First-principles data

We ran r2SCAN on Ga5NPAs3 [Imm2] and found that its formation energy is -0.33 eV/atom.